TaMnGe₄ (tantalum manganese germanide) [C2/m, no. 12], (100) face, 4.1 Å film by DFT (PBEsol) -> mean distance to the nearest neighbour 2.609 Å, distance between the film's outermost nuclei 2.623 Å, shortest distance between two atoms 2.581 Å
BaCaZr₂O₆ (barium calcium zirconium oxide) [P4/mmm, no. 123] by r2SCAN meta-GGA -> calculated band gap 3.80 eV
ScInN₂ (scandium indium nitride) [P3m1, no. 156], carbon substitutional on nitrogen (site 4 of 6), 1 in 18 by MACE-MPA-0 (machine-learned potential) -> substitution energy 2.40 eV
PbSe [Cmcm], sheet, 1 layer by HSE06@PBE -> calculated smallest direct gap 1.904 eV [experiment: bulk PbSe (rocksalt, Fm-3m): smallest direct gap = 0.29 eV (300 K, direct)]
In₅GaTe₃Se₃ [Cm, no. 8], two-dimensional (2D) nanosheet, 2 layers by r2SCAN meta-GGA (remark: doubtful) -> electron affinity 4.10 eV
WO2F2 [Cmcm] by rev-vdW-DF2 -> formation energy -2.53 eV per atom
(101̄0)-oriented Ga₃Al₃As₂PSb₃ surface [P31m, no. 157], 18.8 Å film by DFT (PBE) -> ionization potential 4.52 eV
(110)-oriented SnGeSSe surface [Pmc2₁, no. 26], 14.6 Å film by DFT (PBEsol) -> surface energy 0.32 J/m²
In3GaAs4 [R3m], Al substituting for Ga, 1 in 4 by r2SCAN meta-GGA -> lattice constant a 4.247 Å, lattice constant c 41.64 Å, mean distance from the doped site to its 4 nearest neighbours 2.527 Å, change in volume per atom 0.089 %
In₂AlGaAs₃Sb [Pm, no. 6], neutral antimony vacancy, 32-atom cell by HSE06 hybrid DFT -> calculated widest gap near the Fermi level 0.663 eV, calculated gap between filled and empty levels 0.000 eV
(110)-oriented rock-salt caesium chloride surface, 9.8 Å film by PBEsol+D3(BJ) (remark: doubtful: it includes the strain energy of another functional's geometry) -> surface energy 0.34 J/m²
Na9Sb2P [Immm] by DFT (PBEsol) -> volume 24.2 Å³ per atom
KLiTa₂O₆ (potassium lithium tantalum oxide) [Pmm2, no. 25], neutral hydrogen interstitial, 30-atom cell by DFT (PBEsol) -> largest shift of a host atom 0.377 Å
TaAsP [C2/m, no. 12] by r2SCAN meta-GGA -> shortest distance between two atoms 2.382 Å
NbCu intermetallic [P6₃/mmc, no. 194], (112̄0) face, 4.0 Å film by MACE-MPA-0 (machine-learned potential) -> surface energy 1.02 J/m²
Cd₂SeTe [R3m, no. 160], nitrogen substitutional on selenium, 14.3% N by PW91 -> calculated gap between filled and empty levels 0.000 eV